First-principles data

At the MACE-MPA-0 (machine-learned potential) level, ordered Al0.5In0.5GaNAs (Pc) (2 + 2 superlattice) shows a formation enthalpy of -0.30 eV/atom. According to MACE-MPA-0 (machine-learned potential), a two-dimensional crystal of WS2 (remark: doubtful: it includes the strain energy of another functional's geometry) has a formation enthalpy of -0.83 eV/atom. At the LDA+U level, a two-dimensional crystal of CoCl2 (two layers, turned 180°, Cl over a deeper Cl) shows a largest local spin magnetic moment μ_spin of 2.641 μB. According to PBE+D3(BJ), a two-dimensional crystal of SnS2 (two layers, parallel, S over Sn) has a bilayer binding energy of 0.283 J/m². At the revPBE level, Ru2Ni (P-3m1) shows a near-Fermi-level density of states (DOS, window half-width ≈ 0.4 eV) of 1.311 states/eV per atom. According to MACE-MPA-0 (machine-learned potential), cubic perovskite BaGeO3 (Pm-3m) has a formation enthalpy of -2.20 eV/atom. According to DFT-PBEsol, ZrCrCN (P3m1) has a magnetization M of 0.41 μB per atom. According to PET-MAD-S 1.6 (machine-learned potential), PdPtGeSi (Pm) (1 + 1 superlattice) has a B0 of 144 GPa. According to DFT-HSE06, a two-dimensional crystal of ordered In0.5Ga0.5S (two layers, turned 180°, S over In) (remark: doubtful) has an E_vac − E_CBM of 4.42 eV. According to DFT (LDA), ordered Hf0.25Zr0.25Ti0.5N (Cm) (1 + 1 superlattice) has an atomic volume of 10.3 Å³/atom. At the DFT-r2SCAN level, Cd2Hg2S3Se (Pmm2) (2 + 2 superlattice) (remark: doubtful: it includes the strain energy of another functional's geometry) shows a formation enthalpy of -0.48 eV/atom. At the DFT-PBE level, LaYO3 (P3m1) (1 + 1 superlattice) shows a calculated density of 6.018 g/cm3, a nearest-neighbor distance averaged over all atoms of 2.333 Å, a lattice parameter a of 3.812 Å, a c lattice constant of 6.047 Å, an average bond length from La to its 7 closest atoms of 2.499 Å and an average bond length from Y to its 7 closest atoms of 2.445 Å. At the PBE0 level, ordered In0.5Al0.5As0.5Sb0.5 (Pmm2) shows a calculated bandgap of 1.58 eV. According to DFT-PBE, Na2TaNbO6 (R3) has an atomic volume of 12.3 Å³/atom. According to DFT-PBE, LaPd2GaSb (Pma2) (2 + 2 superlattice) has an atomic volume of 21.6 Å³/atom. According to r2SCAN+rVV10, a sheet of ScGe2SbS5 has a formation enthalpy of -0.77 eV/atom.